## Rh2CoSe6 in C2/m
PBEsol+DMFT results
largest local d moment surviving at long times in the paramagnet: 0.241 μ_B
maximum short-time (τ = 0) d-shell moment: 1.391 μ_B
quasiparticle mass enhancement factor m*/mb: 1.256

## rhombohedral gadolinium nickel gallium germanide (GdNiGa4Ge2) in R-3m
PBEsol+DMFT results
largest local d moment surviving at long times in the paramagnet: 0.000 μ_B
maximum short-time (τ = 0) d-shell moment: 0.968 μ_B
quasiparticle mass enhancement factor m*/mb: 1.031

## MnFe5Pt6 in Cmmm
PBEsol+DMFT results
remark: not the ground state
largest local d moment surviving at long times in the paramagnet: 3.720 μ_B
maximum short-time (τ = 0) d-shell moment: 3.863 μ_B

## hexagonal CoCu7 intermetallic in P-6m2
PBEsol+DMFT results
largest local d moment surviving at long times in the paramagnet: 1.134 μ_B
maximum short-time (τ = 0) d-shell moment: 1.652 μ_B
quasiparticle mass enhancement factor m*/mb: 2.325

## orthorhombic Nb3Co3Pt2 intermetallic in Pmm2
PBEsol+DMFT results
largest local d moment surviving at long times in the paramagnet: 0.916 μ_B
maximum short-time (τ = 0) d-shell moment: 1.733 μ_B
quasiparticle mass enhancement factor m*/mb: 2.195

## tetragonal SrVO2H in P4/mmm
PBEsol+DMFT results
largest local d moment surviving at long times in the paramagnet: 1.836 μ_B
maximum short-time (τ = 0) d-shell moment: 2.196 μ_B
quasiparticle mass enhancement factor m*/mb: 5.983

## tetragonal CuMoFe2Pt4 intermetallic in P4/mmm, +0.75% biaxial strain in the (001) plane
PBEsol+DMFT results
largest local d moment surviving at long times in the paramagnet: 2.640 μ_B
maximum short-time (τ = 0) d-shell moment: 2.849 μ_B

## RbFeCl3 in Pm-3m
PBEsol+DMFT results
largest local d moment surviving at long times in the paramagnet: 3.836 μ_B
maximum short-time (τ = 0) d-shell moment: 3.857 μ_B